{"formula": "tetragonal Ba₂Pb₂As₂O", "sg": "#139", "case": "using the Ba₂Ca₂As₂O cell parameters", "xc": "DFT-r2SCAN", "DOS within ~0.2 eV of EF [states/eV per atom]": 0.100}
{"formula": "orthorhombic Ca₂TaO₃", "sg": "#71", "case": "12 GPa", "xc": "AM05", "DOS within ~0.2 eV of EF [states/eV per atom]": 0.345}